ScAlO3 [R3c], neutral V_O, 40-atom simulation cell, with respect to the elemental phases by GGA-PBEsol → defect formation energy 6.61 eV
LiInO2 [P4/nmm], neutral Li_In, biaxially strained by +1.5% in the (001) plane (ordered-cell indices), supercell of 32 atoms, chemical potentials of the pure elements by PET-OMat-S+D3(BJ) (machine-learned potential) → defect formation energy 2.39 eV
ZrTi2N3 [P-3m1], neutral V_N (next to 6 Ti), 24-atom simulation cell, with respect to the elemental phases by GGA-PBEsol → defect formation energy 2.97 eV
TaNb2VC3 [R3m], neutral Vac_Nb (3-fold site), 28-atom simulation cell, with respect to the elemental phases by GGA-PBE → defect formation energy 3.89 eV
Sb2SSeTe, neutral V_Te (3-fold site) in a sheet, 20-atom simulation cell, with respect to the elemental phases by MACE-MPA-0 (machine-learned potential) → defect formation energy 0.93 eV
B12AsP [R3m], neutral As_P, 56-atom simulation cell, with respect to the elemental phases by r²SCAN → defect formation energy 0.82 eV
ordered In0.5GaAl0.5O3 [Cm], neutral Li_i, 30-atom simulation cell, with respect to the elemental phases by GGA-PBE → defect formation energy 0.10 eV
Mg4SiGe [P4/mmm], neutral Ge vacancy, 24-atom cell, from the pure elements by SevenNet-0 (machine-learned potential) → defect formation energy 1.99 eV